Compound, Symmetry, Method, Result
LiAg(BF4)2, P-3m1, r2SCAN meta-GGA, mean Bader basin volume (Li) 3.0 Å³; mean Bader basin volume (Ag) 18.4 Å³; mean Bader basin volume (B) 1.0 Å³; mean Bader basin volume (F) 14.3 Å³
UO3, #141, r2SCAN meta-GGA, distance to the next valence band 0.00 eV
Ga2Pd8Sb, #12, r2SCAN meta-GGA, interband ε2 (3 eV) 10; interband ε2 (5 eV) 6.4
Li2B6O9F2, #9, r2SCAN meta-GGA, elastic constant (C46) -0.5 GPa
Au2RhLa, #123, r2SCAN meta-GGA, volume 19.8 Å³ per atom
half-Heusler CoHfSb, #216, HSE06 hybrid DFT, computed band gap 1.48 eV
PdFr3H5, #127, r2SCAN meta-GGA, hole mass (in the ab plane) 0.65 m_e; hole mass (along c) 0.72 m_e
PaOCl2, Pbam, r2SCAN meta-GGA, mean Bader charge (Pa) 2.63 e; mean Bader charge (O) -1.27 e; mean Bader charge (Cl) -0.68 e